Formula, Symmetry, Case, Functional, Remark, Average electron effective mass [m_0]
GaAlSSe2, "Cm, no. 8", Cm order with 57% unlike pairs, WC, -, 0.22
Mg4Ge3Se5Te2, "R3m, no. 160", -3% biaxial strain in the (0001) plane, SCAN, -, 0.27
MnK2GeF6, "R-3, no. 148", -, r2SCAN, doubtful: two programs disagree under PBEsol, 0.97
Ga3InSe4, "R3m, no. 160", on the lattice of InGa3S4, r²SCAN+D3(BJ), -, 0.40
ZnIn4P4Se, R3m, -, r2SCAN, -, 0.09
PdAgCsSe2, "Imm2, no. 44", -, TASK, -, 0.40
C7H4BrNSe, "P21, no. 4", -, MS1, -, 2.36
SnAgFrCl2F4, "C2, no. 5", -0.8% biaxial strain in the (001) plane, r2SCAN, -, 0.61